First-principles data

Task: estimate the SCAN result for Ti2CuAl (Cmmm) (+3.6% uniaxial strain along [100]).
Answer: electronic density of states near the Fermi level (within about 0.2 eV) 1.012 states/eV per atom and avg. Fermi velocity vF 2.969 10⁵ m/s

Task: estimate the LDA result for 1T-PtSe2 (P-3m1).
Answer: electronic density of states near the Fermi level (within about 0.2 eV) 0.254 states/eV per atom

Task: estimate the GGA-PBE result for PbSi3CGe3 (R3m).
Answer: electronic density of states near the Fermi level (within about 0.2 eV) 0.270 states/eV per atom

Q: What does AM05 give for K6CSe (P-6m2) (at 12 GPa)?
A: The electronic density of states near the Fermi level (within about 0.2 eV) is 0.460 states/eV per atom.

Task: estimate the WC result for LaSc3N (Pm-3m).
Answer: electronic density of states near the Fermi level (within about 0.2 eV) 1.290 states/eV per atom

Q: What does GGA-PBE give for ZnAl (Cm) (+1% biaxial strain in the (001) plane, other dimensions held)?
A: The electronic density of states near the Fermi level (within about 0.2 eV) is 0.322 states/eV per atom, the strain energy per atom is 1.562 meV atom⁻¹ and the mean in-plane stress σ∥ (positive = tensile) is 1.701 GPa.

Q: What does RPBE give for In3Au2Ag (P3m1)?
A: The electronic density of states near the Fermi level (within about 0.2 eV) is 0.425 states/eV per atom.

Q: What does vdW-DF-C09 give for Sn (P63/mmc) (remark: doubtful)?
A: The electronic density of states near the Fermi level (within about 0.2 eV) is 0.043 states/eV per atom.

Q: What does GGA-PBEsol give for VNbTi2N4 (C2/m) (+1.6% biaxial strain in the (100) plane)?
A: The electronic density of states near the Fermi level (within about 0.2 eV) is 0.488 states/eV per atom, the strain energy per atom is 7.418 meV atom⁻¹ and the mean in-plane stress σ∥ (positive = tensile) is 7.814 GPa.

Q: What does LDA give for CsYAl8 (C2/m)?
A: The electronic density of states near the Fermi level (within about 0.2 eV) is 0.258 states/eV per atom.

Q: What does GGA-PBEsol give for SnGe (I-4m2) (+3.6% uniaxial strain along [110], other dimensions held)?
A: The electronic density of states near the Fermi level (within about 0.2 eV) is 0.456 states/eV per atom, the avg. Fermi velocity vF is 12.36 10⁵ m/s and the uniaxial stress (+ tensile, − compressive) is 3.962 GPa.

Task: estimate the LAK result for TiZrH2 (Pmmm) (+2% biaxial strain in the (010) plane).
Answer: electronic density of states near the Fermi level (within about 0.2 eV) 0.454 states/eV per atom and avg. Fermi velocity vF 3.159 10⁵ m/s